Computed values

[SOGGA] ZrSeTe (space group No. 12), +0.8% uniaxial deformation along [010]: density of states within about 0.2 eV of the Fermi level = 0.151 states/eV per atom
[r2SCAN] Ti₃C₂As (space group No. 194), (10-10) in-plane biaxial strain of -1%: lattice constant c = 16.75 Å, density = 5.562 g/cm³, mean distance to the nearest neighbour = 2.206 Å, shortest distance from Ti to its first shell of neighbours = 2.107 Å, longest distance from Ti to its first shell of neighbours = 2.235 Å, strain normal to the (10-10) plane = 1.062 %
[rev-vdW-DF2] MgTi₄N₅ (space group No. 71): density of states within about 0.2 eV of the Fermi level = 0.323 states/eV per atom
[HISS] BaCuCrAs₂ (space group No. 119), magnetic ordering: UUD (remark: doubtful): energy relative to the parallel start = 321.2 meV per Cr atom
[rMS-RPBEl] Sc₃Ga (space group No. 71): volume = 22 Å³/atom
[HSE06] Ti3VO8 (space group Immm): largest spin moment on one atom = 0.983 μB
[PBEsol] MnGe2 (space group I4/mmm): elastic constant C12 = 122.2 GPa, elastic constant C13 = 96.27 GPa, elastic constant C33 = 246.4 GPa, elastic constant C44 = 109.1 GPa, largest spin moment on one atom = 1.159 μB, Poisson's ratio (Hill average) = 0.247
[vdW-DF-cx] Nb₄Ru₅Al (space group No. 123) (remark: doubtful: it includes the strain energy of another functional's geometry): formation energy = -0.3 eV/atom
[PBEsol] CrAl (space group No. 227), (110) in-plane biaxial strain of -1.5%: volume = 12 Å³/atom
[HSE06] CaYCo₂Si (space group No. 44): calculated band gap = 0.0 eV
[r2SCAN] Rb₂SnH₅F (space group No. 107): electron effective mass = 0.52 m_e
[MACE-MPA-0 (machine-learned potential)] Ag₄Hg₂Si₂SeSTe₆ (space group No. 1): volume = 31 Å³/atom
[HSE06] Sb₆MoO₁₂ (space group No. 148): calculated band gap = 3.1 eV
[SCAN] Rb₂SeCl₆ (space group No. 225): calculated smallest direct gap = 2.906 eV
[optPBE-vdW] Fe3Zn (space group Immm): density of states within about 0.2 eV of the Fermi level = 0.756 states/eV per atom, mean Fermi velocity = 2.886 10⁵ m/s, spin polarisation near the Fermi level = -17.46 %, largest spin moment on one atom = 2.337 μB, energy relative to the Fm-3m structure = -19.52 meV/atom
[r2SCAN] NbRuIrCu (space group Pmmm), -1.2% biaxial strain in the (001) plane: longest distance from Nb to its first shell of neighbours = 2.805 Å, strain normal to the (001) plane = 1.321 %